First-principles data

Task: estimate the HSE06 ΔSCF on r2SCAN+rVV10 geometries result for a Cl atom (in AlCl2; bonded to Al) of reacted AlCl3 (split into AlCl2 (on Hf and O) and Cl (on Hf)) on bare (001) surface of monoclinic HfO2 (surface coverage 0.95 nm⁻²) (remark: not checked against measurements; the surface is metastable, as it has a lower form; other products may be lower).
Answer: core-level Cl 2p3/2 binding-energy shift (relative to Cl bonded to Al in gaseous AlCl3) -2.45 eV